Computed values

Calculations on an In atom (bonded to 6 O at 2.08 to 2.31 Å) in amorphous In-Zn oxide (In:Zn = 5:1) (defect-free, quenched sample 6) with HSE06 on r2SCAN geometries (remark: such values missed their lab check, which had only other elements; a learned potential made the glass) yield a QCC C_Q for In-115 of -307 MHz.
With ωB97M-V//r2SCAN+rVV10, we obtain for OH adsorbed on hydroxylated α-Al2O3(1-102), with 4.1 terminal OH and 4.1 bridging OH per nm² (coverage 0.82 per nm², intact) (remark: not checked against measurements; a bond of the surface opens) an adsorption energy (negative if bound) of -1.68 eV.
With DFT-r2SCAN, we obtain for near-interface O interstitial in HfO2/Si(001) (7.8 Å into the Si from interface 2, the lower (001) face of Si against HfO2, bonded to 2 Si at charge 0) (remark: one site in one model; shallow levels aren't counted) a most stable charge state over the full Si bandgap of 0.00 e.
Calculations on a H–Si defect pair (H_i–Si_B) in BN (boron nitride) (#216) (charge +1, spin 1/2, about C3v symmetry, nucleus: N with 4 B at 1.53 to 1.57 Å, 3.13 Å from the atom with the most spin, mean of 3 alike) with PBEsol on HSE06 geometries (remark: this charge is never the stable one) yield a ¹⁴N isotropic hyperfine coupling constant of 6.76 MHz, a dipolar hyperfine coupling T of ¹⁴N (A∥ = A_iso + 2T) of 0.57 MHz, an e²Qq/h (¹⁴N) of -0.16 MHz and a Voronoi atomic spin population ρ of 0.009 electrons.
With RPBE + a Boltzmann size-effect model, we obtain for YCoSi2 (#63) (averaged over orientations, single crystal with fully diffuse surfaces) (remark: not checked against measurements; its bulk resistivity comes from a calculation that missed its lab check) a thin-film resistivity at 295 K and 5 nm thickness of 58.3 μΩ-cm, a thin-film resistivity at 295 K and 10 nm thickness of 48.6 μΩ-cm, a thin-film resistivity at 295 K and 20 nm thickness of 43.8 μΩ-cm and a thin-film resistivity at 295 K and 50 nm thickness of 41.1 μΩ-cm.
With r2SCAN + one-dimensional multiphonon theory with HSE06 coupling, we obtain for a vacancy–vacancy defect pair (V_O–V_O) in α-quartz silica (#154) (net spin 1 μB at charge +1 and 0 μB at charge 0, in a metastable form at charge 0) (remark: one charge is never the lowest (negative U); other routes probably dominate; depends on where the coupling is taken; such values missed their lab check badly, and real capture can be far faster) a direct MPE electron capture cross section at room temperature (initial charge +1) of 3.3e-18 cm².
With HSE06 ΔSCF on r2SCAN geometries, we obtain for an O atom (neighbours Ga at 1.88 Å (which has 4 O), Zn at 1.93 Å (4 O), Zn at 2.09 Å (4 O), Zn at 2.10 Å (4 O); 1.54 Å from the defect) at an O vacancy (charge +2; the missing O was bonded to 1 Ga and 3 Zn; nearest metals Zn at 1.8 Å, Zn at 2.1 Å, Zn at 2.3 Å, Ga at 2.5 Å and Zn at 3.2 Å) in a-GaZnO (Ga:Zn = 1:5) (remark: not checked against measurements; a learned potential made the glass; without the cell's charged background, about 0.2 eV higher per unit of positive charge) an O 1s chemical shift in binding energy, referenced to the average of all O sites in the defect-free film of 0.66 eV.
Calculations on the aqueous cleavage of the Si-Si bond of SiH2F-SiH3 (a cluster model of silicon) by OH⁻ with N(CH3)4⁺ (3 further explicit waters, etchant at 1 mol/L, its parts already together, associative path) with ωB97M-V/SMD//B3LYP-D4 (remark: this method missed its lab check) yield an E_elec(RC) rel. to isolated reactants of -18.5 kJ/mol, an electronic energy of INT (adduct) relative to infinitely separated reactants of -92.4 kJ/mol, an electronic energy of transition state 2 with respect to the isolated reactants, Si-Si cleavage and H transfer of -57.1 kJ/mol and a ΔE_elec of the product complex vs. separated reactants of -183.7 kJ/mol.
Calculations on perovskite-phase CaTiO3 with La occupying 4 of the Ca sites and Sc occupying 4 of the Ti sites in 8 formula units (one quasi-random cell, stress-free) with DFT (LDA) (remark: not checked against measurements; the perovskite cell's tilts and polarity may come from its cation order) yield a total energy relative to the perovskite end members (0.5 CaTiO3 + 0.5 LaScO3) of 75.0 meV per formula unit.
Calculations on a Ba-on-Si substitution (Ba_Si) in Si2CN4 (silicon carbodiimide nitride) (#41) with r2SCAN with HSE06 band edges yield a zero-phonon line energy E_ZPL for capture of an electron by the defect with charge -1 of 3.60 eV, a Franck–Condon relaxation energy on electron trapping by the -1 charge state of 0.98 eV, a mean energy of the phonons coupled to electron capture by a center of charge -1 of 94 meV, a classical activation energy for non-radiative electron capture by a centre of charge -1 of 1.75 eV and an emission linewidth at room temperature for electron capture by the -1 charge state of 0.74 eV.
Calculations on vacancy-compensated HfO2:La (space group Pca21, 12.5 at.% La on a cation basis, 3.12% of O sites empty, dopants filling neighboring cation planes ⊥ c in turn) (stress-free, Hf28La4O62 cell, single domain, axis 1 the long one and 3 along the polarization as counted from fluorite) with r2SCAN+rVV10 (remark: the polar phase is strongly distorted) yield an electronic (clamped-ion) part of the piezoelectric coefficient e33 of 0.52 C/m², a piezoelectric tensor component e33, internal-displacement contribution of -1.50 C/m² and a C33 at fixed internal atomic coordinates of 433 GPa.
Calculations on a Cu-on-Si substitution (Cu_Si) in β-silicon carbide (3C polytype, charge 0, spin 3/2, about Td symmetry, nucleus: C with 3 Si at 1.86 Å and 1 Cu at 2.01 Å, 2.01 Å from the atom with the most spin, mean of 4 alike) with PBEsol on HSE06 geometries yield an isotropic HFCC for ¹³C of 12.7 MHz, a ¹³C anisotropic hyperfine parameter b (A∥ = a + 2b) of 9.23 MHz and a Voronoi atomic spin population ρ of 0.347 electrons.